First-principles data

Calculations on the etch step (*O)3Si(CH3) + HF(g) + HF(g) → (*O)3SiF + CH4(g) + HF(g) (HF replacing CH3, with a second HF as the proton's relay) on α-cristobalite SiO2(101) with 4.9 Si-CH3 per nm² (1.63 nm² cell) with HSE06-D3(BJ)//r2SCAN+rVV10 with a CCSD(T) cluster correction (remark: r2SCAN+rVV10 missed its lab check on barriers) yield a reaction barrier measured from the adsorbed initial state of 2.58 eV, a transition-state energy minus the sum of the isolated reactant energies of 1.82 eV and a reverse barrier height measured from the adsorbed product state of 3.79 eV.

With r2SCAN+rVV10, we obtain for the reaction Ga(CH3)2* + H* → GaCH3* + CH4(g) (elimination from an adsorbed fragment; the group's CH3 leaves with the other site's H) at two bonded surface atoms (Ge-Ga(CH3)2 and Ge-H) on otherwise hydrogen-terminated Ge(110) surface (slab model with a 1.36 nm² lateral cell) (remark: not checked against measurements) a forward activation energy of 1.81 eV and an activation energy of the reverse reaction starting from the adsorbed products of 1.34 eV.